Q: What does LAK on r²SCAN geometries give for an O atom (neighbours In at 2.04 Å (which has 4 O), In at 2.10 Å (5 O), In at 2.10 Å (6 O); 2.86 Å from the defect) at an O vacancy holding one H (charge +1; as H on metal; the missing O was bonded to 4 In; nearest metals In at 2.0 Å, In at 2.3 Å, In at 2.4 Å, In at 2.8 Å and In at 4.0 Å) in non-crystalline In2O3 (remark: such values missed their lab check; a learned potential made the glass; the sign means little, as η is near 1)?
A: The quadrupole coupling C_Q of ¹⁷O is -4.34 MHz and the field-gradient asymmetry η is 0.87.

Task: estimate the HSE06-D3(BJ)//r²SCAN+rVV10 with a ωB97M-V cluster correction result for the reaction Ge2H6(g) → Ge2H5* + H* (dissociative adsorption; Ge2H5 goes to the Ge atom and H to the Sn atom) at the two atoms of one dimer (bare Ge and bare Sn) on otherwise H-terminated Ge(001)-(2×1) (2.56 nm² cell) (remark: not checked against measurements).
Answer: adsorption energy before reaction (negative if bound) -0.67 eV and reaction energy (from the separated reactants to the product) -1.68 eV

Q: What does G0W0@ωB97X-D3(BJ)//ωB97X-D3(BJ) give for gaseous Ni(allyl)2 (name: bis(allyl)nickel) (remark: not checked against measurements)?
A: The binding energy of occupied level 13 (counted from the highest, with levels of like energy grouped) is 16.3 eV, the binding energy of occupied level 14 (counted from the highest, with levels of like energy grouped) is 18.5 eV, the binding energy of occupied level 15 (counted from the highest, with levels of like energy grouped) is 21.5 eV and the binding energy of occupied level 16 (counted from the highest, with levels of like energy grouped) is 25.2 eV.

Task: estimate the r²SCAN+rVV10 + harmonic transition-state theory on rescaled rev-vdW-DF2 geometries and vibrations result for migration of the C atom deeper into Ti at its (0001) surface (1.9 C atoms/nm², from its most stable site on the surface to that up to 2.15 Å deep) (remark: the same calculation in rev-vdW-DF2 missed its lab check; magnetic, but relaxed without spin).
Answer: log10 of the rate constant in s⁻¹ (200 °C) 11.1, log10 of the rate constant in s⁻¹ (300 °C) 11.4 and log10 of the rate constant in s⁻¹ (400 °C) 11.7

Task: estimate the DFT-HSE06 result for a nearest-neighbor N_O–Hf_La pair in hexagonal La2O3 [P-3m1] (in its lowest form at each charge) (remark: its two charges lie on unlike sites or axes; not checked against measurements).
Answer: transition level above valence band (0/-1) 4.93 eV, pressure coefficient of the transition level's height above the valence band (0/-1) 5 meV/GPa and pressure coefficient of the transition level's depth below the conduction band (0/-1) 0 meV/GPa

Q: What does ωB97X-D3(BJ) give for the saddle point for the gas-phase RuOF4 + N2H4 → Ru(NH2NH)(OH)F4 addition (triplet path)?
A: The magnitude of the imaginary frequency is 132 cm-1, the total Hirshfeld charge on the first reactant's atoms is -0.26 e and the net spin population on the first reactant's atoms is 1.03.

Q: What does BEEF-vdW on rev-vdW-DF2 geometries give for an ordered monolayer of the thiol C12H26S (R-SH → RS* + H*, R = dodecyl, H* on a surface anion) on bare β-Ga2O3(010) (1.46 molecules per nm², 1 per cell) (remark: this kind of calculation missed its lab check; such changes were mostly too negative)?
A: The change in work function on coating (the step in the vacuum level, with no band bending) is -1.32 eV.

Task: estimate the DFT-r2SCAN result for a free-standing 2.94 nm thick (110) film of MoSi2 [I4/mmm] (13 atomic layers, with 5.6 H atoms/nm² adsorbed in an ordered layer on the top face).
Answer: density of states at the Fermi level (per atom of the conductor) 0.179 states/(eV atom)

Task: estimate the harmonic transition-state theory on rev-vdW-DF2 result for the reaction SiH2I2* → SiHI2* + H* on Ni/Si-terminated NiSi(111) precovered with 1.9 dmap per nm² (1.54 nm² cell, dmap: 1-dimethylamino-2-propoxide) (remark: this method missed its lab check on clean surfaces' barriers; the layer rearranges into a lower form than its reference; the layer has a lower arrangement that the search missed).
Answer: log10 of the backward rate constant in s⁻¹ (300 °C, per site at unit coverages) 3.0

Q: What does PBEsol on r²SCAN geometries give for Rh impurity in TiN (titanium nitride) [Fm-3m] (rich limits set by the pure elements or spontaneous vacancies, ignoring other compounds) (remark: not checked against measurements)?
A: The equilibrium activation energy of diffusion as an interstitial, from its most stable site (Ti-rich) is 5.85 eV and the equilibrium activation energy of diffusion as an interstitial, from its most stable site (N-rich) is 7.64 eV.

Task: estimate the DD-RSH-CAM result for the point defect Al_Sn in tetragonal rutile O2Sn (remark: the carriers may be the host's own; a charge may not be stable; this method missed its lab check).
Answer: highest stable charge 3 e

Task: estimate the HSE06 ΔSCF on r²SCAN geometries result for Ge on Al's site next to Zr on Al's site in α-Al2O3 [R-3c] (charge -2, atom: Al with 3 O at 1.79 Å, 2.5 Å from the defect) (remark: such values missed their lab check, which had only other elements).
Answer: core-level Al 2p binding-energy shift (relative to the perfect crystal) -1.19 eV

Task: estimate the PBEsol ΔSCF on r²SCAN+rVV10 geometries result for an I atom (bonded to Hf, and to Ge of the surface; I-Hf 2.86 Å, I-surface Ge 2.92 Å; one of 2 alike) of intact adsorbed HfI4 on bare Ge(100) slab with p(2×2) dimer buckling (coverage 0.78 per nm²) (remark: not checked against measurements).
Answer: core-level I 3d5/2 binding-energy shift (relative to I bonded to Hf in gaseous HfI4) -1.62 eV

Q: What does ωB97M-V/SMD//B3LYP-D4 give for Si–O bond cleavage in Si(OH)2F-OSiH3 (a cluster model of SiO2) by F⁻ in aqueous solution (4 further explicit waters, etchant at 1 mol/L, associative path) (remark: this method missed its lab check; the change with temperature is unreliable)?
A: The Gibbs energy barrier at 80 °C (largest rise from the reactants or any minimum reached first) is 70.3 kJ/mol and the log10 of the Eyring rate per bond in s⁻¹ (80 °C, 1 mol/L of etchant) is 2.5.

Q: What does B3LYP-D4/C-PCM give for the first transition state in the aqueous cleavage of the Ti-O bond of Ti(OH)F2-OTi(OH)3 (a cluster model of TiO2) by H3PO4 (3 further explicit waters, etchant at 1 mol/L, a path on which the metal first binds the new group; at this point: Ti-O forms)?
A: The Ti-O distance (bond to the leaving group) is 1.853 Å, the magnitude of the imaginary frequency is 79 cm-1, the Ti-O distance (forming bond) is 2.754 Å and the angle between the forming bond and the bond to the leaving group is 76 degrees.

Task: estimate the optB86b-vdW result for a bilayer of MoSiGeN4 (N-Ge-N-Mo-N-Si-N from the bottom) on MoSiGeN4 (N-Si-N-Mo-N-Ge-N from the bottom) midway between AbBcBbA BcCaCcB and AbBcBbA CaAbAaC stacking (sites lettered from the bottom, anions in capitals) (remark: not checked against measurements).
Answer: energy relative to AbBcBbA BcCaCcB stacking 12.75 meV per unit cell and interlayer spacing between the facing atomic planes 2.961 Å